Computed values

formula & space group & theory & result \\
\hline
BiPd2Sr & No. 33 & r²SCAN & states at the Fermi level 0.27 per eV per atom \\
L12 Ti3Al & Pm-3m & r²SCAN & states at the Fermi level per eV per atom of its element (Ti 3d) 1.08; states at the Fermi level per eV per atom of its element (Al 3p) 0.17 \\